DFT results

| Crystal | Symmetry | Theory | Result |
|---|---|---|---|
| Sr4AgAu | P4/mmm | r2SCAN | DOS at E$_{F}$ 0.82 per eV per atom |
| orthorhombic Y$_{4}$Au$_{3}$Al | #25 | r2SCAN | electron occupation of the 4d subshell per yttrium atom 2.1; band center ε_4d − E$_{F}$ of occupied Y states -2.12 eV; electron occupation of the 5d subshell per gold atom 9.5; band center ε_5d − E$_{F}$ of occupied Au states -5.12 eV; electron occupation of the 3p subshell per aluminum atom 2.6; band center ε_3p − E$_{F}$ of occupied Al states -1.81 eV |
| Ti4PdZn5 | P4/mmm | r2SCAN | Pd–Zn nearest-neighbor distance 2.61 Å; Ti–Zn nearest-neighbor distance 2.69 Å |
| monoclinic MnGaBrCl$_{4}$ | #12 | r²SCAN+U+rVV10 | effective mass of holes at 17° to the ab-plane normal 6.9 m_0; m$_{h}$* along b 8.3 m_0; m$_{h}$* (17° from a) 34 m_0 |
| monoclinic Cs$_{2}$Tl$_{2}$Se$_{3}$ | #12 | r²SCAN+rVV10 | formation energy relative to the convex hull 52 meV/atom; E$_{coh}$ 2.90 eV/atom; theoretical density 5.63 g/cm^3; heat of formation with spin-orbit effects included -0.825 eV/atom |
| tetragonal Sr$_{3}$MgGa$_{2}$ | #123 | r2SCAN | electron occupation of the 4s subshell per gallium atom 1.7; band center ε_4s − E$_{F}$ of occupied Ga states -5.71 eV; electron occupation of the 4p subshell per gallium atom 2.8; band center ε_4p − E$_{F}$ of occupied Ga states -1.13 eV |
| triclinic Na$_{2}$CeNiF$_{8}$ | #2 | r²SCAN+U | volume 13.0 Å^3/atom |
| monoclinic NH$_{4}$VP$_{2}$O$_{7}$ | #14 | r²SCAN+U shifted to the HSE06 gap | long-wavelength index of refraction 1.65; electronic contribution to the dielectric constant 2.71; RI at 589 nm 1.67; optical anisotropy Δn in the long-wavelength limit 0.049; birefringence at a wavelength of 589 nm 0.058; Abbe no. 38 |
| Ag5Ga4Sn | C2/m | r2SCAN | imaginary dielectric function ε$_{2}$ (interband only) at 3 eV 7.1; imaginary dielectric function ε$_{2}$ (interband only) at 5 eV 3.4 |
| KTaTeO6 | P-31c | r²SCAN shifted to the HSE06 gap | n$_{⊥c}$ (λ = 589 nm) 1.88; refractive index for 589 nm light polarised parallel to the c-axis 1.74 |
| rhombohedral Rb$_{2}$Mo(IO$_{3}$)$_{6}$ | #148 | r2SCAN | formation energy relative to the convex hull 57 meV/atom; E$_{coh}$ 3.18 eV/atom; theoretical density 4.97 g/cm^3; heat of formation with spin-orbit effects included -0.730 eV/atom |
| tetragonal TiNi$_{3}$Pt$_{4}$ | #139 | r2SCAN | average QTAIM charge of Ti 1.66 e; average QTAIM charge of Ni 0.30 e; average QTAIM charge of Pt -0.64 e |
| orthorhombic SrAlBi | #62 | r²SCAN+rVV10 | Sr 4d partial density of states at the Fermi level per eV per Sr atom 0.10; Al 3p partial density of states at the Fermi level per eV per Al atom 0.19; Bi 6s partial density of states at the Fermi level per eV per Bi atom 0.015; Bi 6p partial density of states at the Fermi level per eV per Bi atom 0.11 |
| LaVON | P4/nmm | r2SCAN | ⟨ε$_{2}$^inter⟩ (800–2500 nm) 7.9 |
| tetragonal La$_{2}$Ni$_{4}$AlP$_{3}$ | #115 | r2SCAN | V$_{zz}$(La) -7.57 ×10²¹ V/m²; asymmetry parameter η of the La EFG tensor 0.61; abs(C$_{Q}$) for La 37.7 MHz; highest La NQR frequency 7.76 MHz; V$_{zz}$(Al) -3.41 ×10²¹ V/m²; asymmetry parameter η of the Al EFG tensor 0.00 |
| Fe2IrCl8 | Cm | r²SCAN+U+rVV10 | Fe–Cl nearest-neighbor distance 2.15 Å; Ir–Cl nearest-neighbor distance 2.33 Å |